First-principles data

r²SCAN+rVV10 predicts that trigonal BaZrPd₂Sb₂ [P-3m1] has a nearest neighbours (Pd–Sb) of 2.72 Å, a nearest neighbours (Zr–Pd) of 2.87 Å and a nearest neighbours (Ba–Sb) of 3.48 Å.
r²SCAN predicts that monoclinic Au₆GaGe₂ [C2/m] has a nearest neighbours (Au–Ge) of 2.59 Å and a nearest neighbours (Au–Ga) of 2.62 Å.
r²SCAN+rVV10 gives monoclinic C₈H₁₀Cl₂N₆Zn [C2/c] a nearest neighbours (N–H) of 1.01 Å, a nearest neighbours (C–H) of 1.08 Å, a nearest neighbours (C–N) of 1.32 Å, a nearest neighbours (Zn–N) of 2.03 Å and a nearest neighbours (Zn–Cl) of 2.24 Å.
r²SCAN+rVV10 predicts that triclinic PdSBr₂ [P-1] has a nearest neighbours (S–Br) of 2.23 Å, a nearest neighbours (Pd–S) of 2.28 Å and a nearest neighbours (Pd–Br) of 2.52 Å.
r²SCAN+U predicts that rhombohedral Mg₂TaVO₆ [R3] has a nearest neighbours (Ta–O) of 1.94 Å, a nearest neighbours (V–O) of 1.98 Å and a nearest neighbours (Mg–O) of 2.02 Å.
r²SCAN gives Hf5Rh3 [P4/mmm] a nearest neighbours (Hf–Rh) of 2.78 Å.
r²SCAN gives tetragonal Mg₅Pt₂AgIn₂ [P4/mbm] a nearest neighbours (Mg–Pt) of 2.66 Å, a nearest neighbours (Pt–In) of 2.84 Å and a nearest neighbours (Mg–Ag) of 2.94 Å.
r²SCAN predicts that monoclinic Ni₃PtSi₄ [P2₁/m] has a nearest neighbours (Ni–Si) of 2.26 Å and a nearest neighbours (Pt–Si) of 2.39 Å.
r²SCAN gives orthorhombic Pd₂Au₅In [Pbam] a nearest neighbours (Pd–In) of 2.81 Å and a nearest neighbours (Au–Au) of 2.86 Å.
r²SCAN+rVV10 predicts that triclinic Tl₃SiTe₃ [P-1] has a nearest neighbours (Si–Si) of 2.34 Å, a nearest neighbours (Si–Te) of 2.50 Å and a nearest neighbours (Tl–Te) of 3.29 Å.
r²SCAN predicts that tetragonal ordered BaMg₂In₀.₅Ga₁.₅ [P-4m2] has a nearest neighbours (Mg–Ga) of 2.77 Å, a nearest neighbours (Mg–In) of 2.89 Å and a nearest neighbours (Ba–Mg) of 3.64 Å.
r²SCAN predicts that trigonal KAgGeF₆ [P312] has a nearest neighbours (Ge–F) of 1.81 Å, a nearest neighbours (Ag–F) of 2.44 Å and a nearest neighbours (K–F) of 2.68 Å.
r²SCAN+U gives cubic Rb₂CeNpO₆ [Fm-3m] a nearest neighbours (Np–O) of 2.08 Å, a nearest neighbours (Ce–O) of 2.26 Å and a nearest neighbours (Rb–O) of 3.07 Å.
r²SCAN+rVV10 predicts that monoclinic Sr₃Ca₂Ir [C2/c] has a nearest neighbours (Ca–Ir) of 2.74 Å and a nearest neighbours (Sr–Ir) of 2.95 Å.
r²SCAN predicts that V2Mn12P7 [P-6] has a nearest neighbours (Mn–P) of 2.23 Å and a nearest neighbours (V–P) of 2.69 Å.
r²SCAN+rVV10 gives rhombohedral Ag₆PdBr₁₂ [R-3] a nearest neighbours (Pd–Br) of 2.51 Å and a nearest neighbours (Ag–Br) of 2.61 Å.